- gaseous AlH2(SMe), name: dihydrido(methanethiolato)aluminium: binary-encounter-Bethe (BEB) theory on G0W0 levels//ωB97X-D3(BJ) (remark: not checked against measurements) electron-impact ionization rate constant (Maxwellian EEDF, Te = 2 eV) 4e-16 m³/s, electron-impact ionization rate constant (Maxwellian EEDF, Te = 3 eV) 3.1e-15 m³/s, electron-impact ionization rate constant (Maxwellian EEDF, Te = 5 eV) 1.9e-14 m³/s, electron-impact ionization rate constant (Maxwellian EEDF, Te = 10 eV) 9.1e-14 m³/s
- gaseous VO(OiPr), name: isopropoxooxovanadium: binary-encounter-Bethe (BEB) theory on Hartree-Fock orbitals with an ωB97M-V threshold (remark: not checked against measurements; its ionization threshold is unsure) electron-impact ionization rate constant (Maxwellian EEDF, Te = 2 eV) 2.9e-16 m³/s
- gaseous RuOI, name: iodooxoruthenium: binary-encounter-Bethe (BEB) theory on G0W0 levels//ωB97X-D3(BJ) (remark: not checked against measurements; a ground state's spin is unsure) electron-impact ionization rate constant (Maxwellian EEDF, Te = 2 eV) 6.2e-16 m³/s, electron-impact ionization rate constant (Maxwellian EEDF, Te = 3 eV) 4.3e-15 m³/s, electron-impact ionization rate constant (Maxwellian EEDF, Te = 5 eV) 2.4e-14 m³/s, electron-impact ionization rate constant (Maxwellian EEDF, Te = 10 eV) 1e-13 m³/s
- gaseous Ta(O)Me2, name: dimethyloxotantalum: binary-encounter-Bethe (BEB) theory on G0W0 levels//ωB97X-D3(BJ) (remark: not checked against measurements) electron-impact ionization rate constant (Maxwellian EEDF, Te = 2 eV) 5.3e-16 m³/s, electron-impact ionization rate constant (Maxwellian EEDF, Te = 3 eV) 3.6e-15 m³/s, electron-impact ionization rate constant (Maxwellian EEDF, Te = 5 eV) 2.1e-14 m³/s, electron-impact ionization rate constant (Maxwellian EEDF, Te = 10 eV) 1e-13 m³/s